Computed values

Formula & System & Method & Remark & A$_{iso}$(¹³C) [MHz] & b(¹³C) (where A∥ = a + 2b) [MHz] & net unpaired spin inside the atomic Voronoi polyhedron [electrons] \\
\hline
4H-silicon carbide & nearest-neighbor Mg$_{\mathrm{Si}}$–Be$_{\mathrm{Si}}$ pair, 4H polytype, charge 0, spin 1, on the hexagonal site of Si and the hexagonal site of Si, about C1 symmetry, nucleus: C with 3 Si at 1.85 to 1.86 Å and 1 Mg at 2.16 Å, 3.39 Å from the atom with the most spin & PBEsol on HSE06 geometries & may be spin-contaminated & 11.9 & 11.9 & 0.269 \\